The neutral point defect V_{Zn} (site 2 of 3) in Sr₅Zn₆ (Cmmm) (33-atom cell, Sr-rich) was studied in MS1 (remark: doubtful: it includes the strain energy of another functional's geometry), where its E_form equals 0.34 eV.

Within HSEsol, the point defect W_{V} in VCo₃ (Pm-3m) (1 in 8) is found to have an average DOS within approximately ±0.4 eV of the Fermi level of 0.391 states/eV per atom.

Within HSE12, a neutral Se vacancy (next to 1 Hf and 2 Zr) in a sheet of Hf2ZrS4Se2 (27-atom cell) (remark: doubtful) is found to have a total spin moment per cell of 2 Bohr magnetons.

Within GGA-PBEsol, the neutral point defect V_{La} (next to 2 P, 1 Sn and 3 Te) in La₄SnPTe₂ (P2/m) (32-atom cell) is found to have an average DOS within approximately ±0.4 eV of the Fermi level of 0.344 states/eV per atom.

Ga substituting for Zn in Sr3CoZnO6 (R-3c) (1 in 4) was studied in r²SCAN, where its substitution energy E_sub equals -1.80 eV.

The (010) surface of Y4AlCl5 (C2/m) (3.7 Å film) was studied in HISS, where its E_vac − E_VBM equals 3.18 eV.

Within HSE, the point defect Ge_{As} (site 1 of 2) in Ga₅N₂As₂Sb (R3m) (1 in 8) (remark: doubtful) is found to have a total spin moment per cell of 0.000 Bohr magnetons and a largest single-site spin moment (m_max) of 0.000 Bohr magnetons.

BaPbVO4 (Cmcm) was studied in r²SCAN+rVV10 (remark: doubtful: it includes the strain energy of another functional's geometry), where its ΔE_mix vs. I4/mmm Ba₂VO₄ and I4/mmm Pb₂VO₄ equals 2.823 meV/atom.

The point defect Sr_{Ca} in CaIr₂Sn₂ (Cmme) (1 in 6) was studied in HSE, where its average DOS within approximately ±0.4 eV of the Fermi level equals 0.381 states/eV per atom.

Within HISS+SOC, the (010) facet of ordered CdS₀.₇₅Te₀.₂₅ (Cm) (10.6 Å film) is found to have a computed bandgap of 2.61 eV.

LiTaO₂ (P6₃/mmc) was studied in r²SCAN, where its cell volume per atom equals 9.5 Å^3/atom.

The (11-20) facet of InBiO₂ (R-3m) (8.4 Å film) was studied in DFT-LDA, where its work function Φ equals 4.19 eV.

Within GGA-PBEsol, the (11-20) facet of CsScS₂ (R3m) (13.4 Å film) is found to have a conduction band minimum below the vacuum level of 2.16 eV.

Within r²SCAN, the (010) facet of NbPtGe (Pnma) (3.9 Å film) is found to have a mean nearest-neighbour (NN) spacing of 2.482 Å, a slab thickness between the outermost nuclei of 2.800 Å and a minimum atomic pair distance r_min of 2.425 Å.

Sr₁₂Ag₃Pt (R-3) was studied in r²SCAN, where its formation enthalpy equals -0.23 eV/atom.

Within sX-LDA, a 2D form of ScTaS₄ (P2/m) (1 layer) is found to have a computed bandgap of 0.39 eV.

Within r²SCAN, Ca3FeO (Pm-3m) is found to have a bulk modulus of 48 GPa.

A neutral Cr vacancy in V3Cr2Al2 (R-3m) (28-atom cell) was studied in PBEsol+DMFT, where its largest lasting magnetic moment of any d shell in the paramagnetic regime equals 0.732 Bohr magnetons and its largest instantaneous d-shell magnetic moment equals 2.181 Bohr magnetons.

The (001) facet of CdGa₂GeO₆ (C2/c) (5.2 Å film) was studied in HSE, where its computed smallest direct gap equals 3.431 eV.

The neutral point defect V_{Ga} (site 5 of 5) in In₂Ga₅P₂As₅ (Cm) (42-atom cell, from the pure elements) was studied in r²SCAN, where its E_form equals 3.83 eV.

L12 FePd3 (Pm-3m) was studied in GGA-PBEsol, where its length of lattice vector a equals 3.827 Å. Measurements on FePd3 (Pm-3m) find a = 3.854 Å (AuCu3 type, 298 K, ordered, long-time annealed, before hydrogen uptake, X-ray powder diffraction).

A (110)-oriented film of MnRhTe (about 11 Å thick (on the ordered crystal's own axes), with Fe for the outermost Mn) was studied in GGA-PBEsol, where its average DOS within approximately ±0.2 eV of the Fermi level equals 0.745 states/eV per atom, its spin polarization near the Fermi level equals 3.58 % and its largest single-site spin moment (m_max) equals 3.845 Bohr magnetons.

In₄PAsSb₂ (Amm2) was studied in PET-OMAD-S (machine-learned potential), where its cell volume per atom equals 30.5 Å^3/atom.

Cu₄ZnCdO₈ (F-43m) was studied in HSE, where its computed bandgap equals 1.32 eV.